Computed values

According to r²SCAN, monoclinic Y2Ni2Zn in C2/c has an elastic constant (C46) of 3.2 GPa.
According to r²SCAN, monoclinic Mn3NiP4 in Pm has an elastic constant (C44) of 107 GPa, an elastic constant (C55) of 131 GPa, an elastic constant (C66) of 130 GPa, an elastic constant (C15) of 9.2 GPa, an elastic constant (C25) of 0.5 GPa and an elastic constant (C35) of 3.3 GPa.